At the optB88-vdW//rev-vdW-DF2 level, the dissociation of adsorbed Si2H6 into adsorbed SiH3SiH2 and H on the Ni-covered, Si-terminated NiSi2(111) surface (15.6 Ni nm⁻²) (slab area 1.15 × 10⁻¹⁴ cm² per cell) (remark: not checked against measurements; the surface itself rearranges; an adsorbate has partly split) shows a Δ_rE for separately adsorbed species of 0.08 eV.

According to r2SCAN meta-GGA, Fe_La in A-lanthanum sesquioxide (overall spin moment 4 μB when the defect charge is -1, 3 μB when it is -2) (remark: it has rearranged away from the named sites; a real capture probably passes through an excited state; one vibration describes it poorly; the host also self-traps holes; from an extrapolated curve; such barriers missed their lab check, and real ones can be far lower) has a classical activation energy for hole capture at charge -2, from the CC diagram of 2.03 eV and a nonradiative hole capture barrier in the Marcus approximation, charge state -2 before capture of 0.80 eV.

According to r2SCAN meta-GGA, the Hf atom at the Cu/Ta2N coincidence interface with Cu(111) parallel to Ta-terminated trigonal Ta2N(0001) (A = 0.72 nm² per solute, coincidence lattice of 13:9 surface meshes, azimuthal rotation 13.9°, Ta2N strained by -1.2% and -1.2%) (remark: not checked against measurements; an idealized interface, with no sites tried inside the Ta2N) has a lowest segregation energy, referenced to a substitutional site in bulk Cu (negative values favour segregation) of -0.30 eV.

At the r2SCAN meta-GGA level, (111) cleavage with Zr replacing Co atoms at the fracture plane in CoSi2 (cobalt disilicide) (Fm-3m, No. 225) (fluorite-type structure, 2.05 Zr per nm² (1 per 4 primitive surface cells), charge-neutral cell, cleaved between atomic planes 1.53 Å apart, Si-terminated on both sides) (remark: not checked against measurements) shows a rigid ΔW_sep per Zr atom (doped minus pure crystal) of -0.96 eV, a theoretical cohesive strength for rigid-block separation of 28.2 GPa and a relative change in peak traction with respect to the pure crystal of -8.3 %.